Computed values

| Formula | System | Functional | Remark | Si 2p3/2 core ionization energy (relative to the vacuum level of the surface with no adsorbate, calibrated using one experimental peak) [eV] | ΔE$_B$(Si 2p3/2) relative to the substrate line [eV] |
|---|---|---|---|---|---|
| clean (0001) surface of β-Si$_3$N$_4$ | surface Si atom (bonded to 3 N, and to C of the adsorbate; 0.3 Å below the adsorbate-free surface's top heavy atom) beside intact adsorbed hexafluoroacetylacetone (enol), coverage 0.67 per nm² | PBEsol ΔSCF on r²SCAN+rVV10 geometries | its lab check passed, but had no case like this; the surface is metastable, as it has a lower form; at best metastable, as a reacted form is lower | 107.33 | 0.61 |